Simulation summary

r²SCAN+U predicts that CrRuO4 (space group I4_1md, No. 109) has a V/N of 10.3 Å3/atom.